Simulation summary

crystal & symmetry & method & mean Cu-site bond distance (CN = 4) [Å] \\
\hline
MgCuO2 & Pm & PBE & 1.990 \\
Ba3Cu2As4 & C2/m & PBE & 2.528 \\
CuZn$_{3}$O$_{4}$ & Pm & PBE & 2.001 \\
CdCuW$_{2}$O$_{8}$ & P2 & PBE & 2.060 \\